Simulation summary

OH-terminated monoclinic HfO2(-111) (2.3 terminal and 2.3 bridging OH nm⁻²), reaction O-H* + Hf(NMe2)4 → O-Hf(NMe2)3* + HNMe2 (Hf(NMe2)4 = tetrakis(dimethylamido)hafnium) at a full inhibitor layer of aniline (bound by aniline + OH* → C6H6N* + H2O; 4.6 per nm²), less one molecule per cell,, in-plane cell area 1.31 nm²; optB88-vdW//r²SCAN+rVV10 (remark: not checked against measurements; a higher saddle may lie on the way; from a constrained structure, not a true saddle); ETS − E(separated reactants) 2.63 eV; activation energy Ea referenced to the adsorbed state 3.58 eV; transition-state energy difference between the inhibited and uninhibited surfaces (inhibited − uninhibited, each at its best site) 5.12 eV
clean (100) surface of TiN, reaction [C8H17S]* + MoO2Cl2 → Cl* + [C8H17S]MoO2Cl* at a full inhibitor layer of 1-octanethiol (bound by OctSH → C8H17S* + ½ H2; 5.6 per nm²), less one molecule per cell,, in-plane cell area 1.78 nm²; r²SCAN+rVV10 (remark: not checked against measurements; other bonds change too; the reference layer relaxed to a lower form); energy of the separated products relative to the separated reactants 0.67 eV
amorphous SiO2 with 4.1 OH/nm², reaction O-[C3H9Si]* + ZrCp(NMe2)3 → O-Zr(C5H5)(NMe2)2* + [C3H9Si]NMe2 (ZrCp(NMe2)3 = (cyclopentadienyl)tris(dimethylamido)zirconium) at a full inhibitor layer of (dimethylamino)trimethylsilane (bound by SiMe3(NMe2) + H* → SiC3H9* + C2H7N; 2.8 per nm²), less one molecule per cell,, in-plane cell area 1.45 nm²; r²SCAN+rVV10 (remark: not checked against measurements; one patch of a glass that a learned potential made; the slab has a lower form); energy of the separated products relative to the separated reactants 0.11 eV